Calculated properties

compound	system	functional	remark	result
a free-standing (001) film of 6 cation layers cut from polar orthorhombic (Pca21) Hf0.5Zr0.5O2	polar axis c, Hf and Zr in alternate planes, 1×2 cell, with 1 × (F⁻ added on the positive face and O replaced by F on the negative face) per 53 Å² cell	PBEsol on r2SCAN+rVV10 geometries	not checked against measurements; includes the effect of the field from its faces' net charge; rough, as the bare film leaves this phase	per-pair energy of placing charges on the bare film's surfaces by reaction with HF and elimination of H2O (negative means energetically favourable) -0.427 eV
slab model of the tetragonal HfO2 (101) surface (P42/nmc, free-standing, 5 cation layers)	indexed on a 3.6 × 3.6 × 5.2 Å cell, with 4 × (O added as a peroxide) on each face per 45 Å² cell	r2SCAN+rVV10	not checked against measurements; the bare film is only metastable; it may have no barrier to the lower form; only metastable	ΔE_rxn for bare film + O2 → surface peroxide, per O added (negative if exothermic) 0.524 eV; ΔIP vs. bare film (bulk VBM reference, mean of both surfaces) 0.53 eV
unsupported (001) nanosheet comprising 8 cationic layers of orthorhombic Pca21-ZrO2	polar axis c, with 1 × (F⁻ added on the positive face and O replaced by F on the negative face) per 27 Å² cell	HSE06 on r2SCAN+rVV10 geometries	not checked against measurements; rough, as the bare film leaves this phase	per-pair energy of placing charges on the bare film's surfaces by reaction with HF and elimination of H2O (negative means energetically favourable) -0.886 eV